First-principles data

Crystal  Symmetry  Method  Result
trigonal CaAg2Te2  P-3m1, no. 164  PBEsol  direction-averaged hole mass mh (harmonic mean) 0.210 m0; Voigt–Reuss–Hill shear modulus 14.18 GPa; E_Hill 38.89 GPa; elastic stiffness c11 76.51 GPa; elastic stiffness c12 40.75 GPa
Nb5MoC3N3  P3m1  PBEsol  bulk modulus K 333 GPa
monoclinic GaAl2N2Sb  P2_1, no. 4  PBEsol  V/N 14.8 Å^3/atom
monoclinic Li2LaBiS4  P2/m, no. 10  PBEsol  shear sound speed (polycrystalline) 2.251 km s⁻¹; Debye temperature from elastic constants 268.4 K